Task: estimate the r2SCAN+rVV10 result for FrAuS (Cmcm).
Answer: average electron effective mass 0.29 mₑ

Task: estimate the optPBE-vdW result for Pb2SnS2Se (#156).
Answer: average electron effective mass 0.15 mₑ

Task: estimate the HISS result for AgSb3S6 (#12).
Answer: average electron effective mass 0.43 mₑ

Q: What does r2SCAN give for Ba4BiP3O10 (#1) (remark: doubtful: this method may have relaxed the cell to another structure than the given one)?
A: The average electron effective mass is 1.20 mₑ.

Task: estimate the TASK result for YAgOTe (#166).
Answer: average electron effective mass 0.41 mₑ

Task: estimate the HSEsol+SOC result for Mg2BeO3 (Cc).
Answer: average electron effective mass 0.39 mₑ

Task: estimate the vdW-DF result for LuHBrI (P63mc).
Answer: average electron effective mass 0.84 mₑ

Task: estimate the mTASK result for Sr3GeO (#74).
Answer: average electron effective mass 0.21 mₑ

Task: estimate the HLE16 result for BeZnTe2 (I-42d) (remark: doubtful).
Answer: average electron effective mass 0.20 mₑ

Task: estimate the r2SCAN-L result for HfSn3S3Se5 (#156).
Answer: average electron effective mass 0.55 mₑ

Task: estimate the rVV10 result for Na2Bi2O2SSe (P4mm).
Answer: average electron effective mass 0.25 mₑ

Q: What does PBEsol give for RbLaO2 (#166)?
A: The average electron effective mass is 0.68 mₑ.